With DFT-HSE06, we obtain for Sr2La2P3H (R-3m) a calculated least direct gap of 1.15 eV, a density of 4.19 g/cm³ and an energy above competing phases of 55 meV/atom. As measured, Bi2GeTe4 (R-3m) has a band gap of 0.18 eV. With DFT-HSE06, we obtain for Bi2GeTe4 (R-3m) a calculated least direct gap of 1.14 eV. Calculations on BeSn2F6 (C2) with DFT-HSE06 yield a calculated least direct gap of 4.77 eV. Calculations on CsSb4O6Cl (P6/mmm) with DFT-HSE06 yield a calculated least direct gap of 4.03 eV. Calculations on nitrogen oxide trifluoride (P6_3mc) with DFT-HSE06 yield a calculated least direct gap of 7.73 eV. With DFT-HSE06, we obtain for RbF3 (R-3m) a calculated least direct gap of 4.28 eV. Calculations on KSbO2 (Ama2) with DFT-HSE06 yield a calculated least direct gap of 4.28 eV. Calculations on NaZrCl4 (P2/m) with HSE06+D3 yield a calculated least direct gap of 1.66 eV, a density of 3.01 g/cm³ and an energy above competing phases of 35 meV/atom.